DFT results

Compound	System	Method	Remark	Result
Σ3 (110)/(114)[1-10] asymmetric tilt grain boundary in fcc Ir	-	RPBE	the same calculation in r2SCAN missed its lab check	grain boundary energy per unit area 1.035 J m-2
the reaction Ta(NH)I2* → TaNI2* + H* on N-terminated ε-TaN(10-11)	-	harmonic transition-state theory on r²SCAN+rVV10//rev-vdW-DF2	the same calculation in rev-vdW-DF2 missed its lab check on barriers	lg(k_fwd/s⁻¹) at 200 °C 2.7; lg(k_fwd/s⁻¹) at 300 °C 4.5; lg(k_fwd/s⁻¹) at 400 °C 5.8; log10 of the site-normalized backward rate constant in s⁻¹ at unit coverages, 300 °C -2.1
baddeleyite (ZrO2)	chlorine substitutional on oxygen, charge -1, on the O site with 3 Zr at 2.05 to 2.16 Å, atom: O with 4 Zr at 2.06 to 2.28 Å, 4.4 Å from the defect	r2SCAN	-	ground-state q_Bader(O) -1.34 e; Bader charge difference Δq of O (defective minus pristine crystal) 0.02 e
wurtzite AlN with Sc on 33.3% of the cation sites	(0001) film at +1% biaxial strain, one quasi-random Al32Sc16N48 cell, single domain	LDA	not checked against measurements	out-of-plane d33,f of a substrate-clamped film 20.62 pm/V
AlMe2Cl adsorbed on bare GaSb(110)	coverage 0.63 per nm², intact	RPBE-D3//r²SCAN+rVV10	the same calculation in r2SCAN+rVV10 missed its lab check	binding energy relative to ½ (Me2AlCl)2 in the gas phase (negative = more stable than the free molecule) -0.56 eV
a-In-Ga-O (cation ratio In:Ga = 1:1)	O atom (bonded to 4 In at 2.12 to 2.30 Å), sample 3, generated by quenching, no defect introduced	r²SCAN with semicore states	such values missed their lab check; a learned potential made the glass	¹⁷O C_Q 1.54 MHz
aqueous conversion of [Sn(C3H4N2)(OH)(H2O)]⁺ (distorted trigonal pyramidal, singlet, ligand bound by 1 ring N, protonated at ring N) to [Sn(C3H4N2)(OH)(H2O)2]⁺ (seesaw, singlet, ligand bound by 1 ring N, protonated at ring N)	balanced by liquid water; ligand, in any protonation state: imidazole	ωB97M-V/SMD//B3LYP-D4 with no outer waters	not checked against measurements	standard free energy change ΔG° at 25 °C 1.1 kJ/mol
gas-phase ion-pair formation e⁻ + SiPh(OMe)2 → Si(OMe)2⁺ + Ph⁻ + e⁻	-	ωB97M-V//ωB97X-D3(BJ)	not checked against measurements	0 K thermochemical threshold energy 9.47 eV
bare (0001) face of ruthenium	reaction [C6H17N2Si]* + Ru(dmbd)(CO)3 → [C6H17N2Si]Ru(dmbd)(CO)2* + CO (Ru(dmbd)(CO)3 = tricarbonyl(2,3-dimethylbutadiene)ruthenium) at a full inhibitor layer of bis(dimethylamino)dimethylsilane (bound by SiMe2(NMe2)2 → SiC6H17N2* + ½ H2; 1.9 per nm²), slab cell with a surface area of 1.57 nm²	rev-vdW-DF2//r²SCAN+rVV10	not checked against measurements	energy of the adsorbed products relative to the separated reactants 0.87 eV; reaction energy from the separated reactants to the separated products 1.04 eV
L12 Rh3Hf	at the r2SCAN equilibrium geometry	LAK + Boltzmann transport with a constant relaxation time	the same calculation in r2SCAN missed its lab check on Hall coefficients for a constant mean free path	ordinary Hall effect (OHE) coefficient at 295 K (weak field, negative for electrons) 1.95 ×10⁻¹⁰ m³/C
gas-phase ion-pair formation e⁻ + AuCl(PMe3) → Au(PMe3)⁺ + Cl⁻ + e⁻	-	r²SCAN-D4//ωB97X-D3(BJ)	not checked against measurements	0 K thermochemical threshold energy 6.76 eV
a free-standing (100) film of 6 cation layers cut from polar orthorhombic (Pca21) HfO2	polar axis c, with 1 × (O replaced by 2 F) on each face per 25 Å² cell	one-shot HSE06 on r²SCAN+rVV10 orbitals and geometries	not checked against measurements; the k-mesh can miss a band edge	average ionization potential of the two surfaces 9.08 eV; electron affinity averaged over both surfaces 2.79 eV; calculated band gap Eg (counting any surface states) 6.29 eV